Calculated properties

Within r2SCAN, Rb2TiI4Cl2 [I4/mmm] is found to have a volume of 37.9 Å³/atom.
Within r²SCAN+rVV10, Li$_{2}$HfI$_{6}$ [R-3] is found to have a net magnetic moment of 0.00 μB/atom.